{"formula": "α-cristobalite SiO2(101) with 4.9 single silanols per nm²", "case": "band of the bend of OH bonded to Ta (one mode per cell) at the reacting site after the step Ta-O-H* + HfCl4 → Ta-O-HfCl3* + HCl (earlier: TaCl5 binds at O-H and loses Cl as HCl, then H2O replaces the grafted group's Cl with OH, releasing HCl (four times)), 1.6 nm² cell", "xc": "DFT (PBEsol)", "remark": "not checked against measurements; the product may have lower forms; rough, from few k-points", "IR intensity per cell summed over both in-plane directions [km/mol]": 120}